First-principles data

Crystal & Case & Functional & Remark & ⟨E_ads⟩ per F, reference HF(g) − ½ H2(g), negative if exothermic [eV] \\
\hline
a layer of atomic F on the Si-terminated tetragonal MoSi2(112) surface & 9.7 F atoms/nm² & r²SCAN+rVV10 on rescaled rev-vdW-DF2 geometries & the same calculation in rev-vdW-DF2 missed its lab check on pure metals & -1.37 \\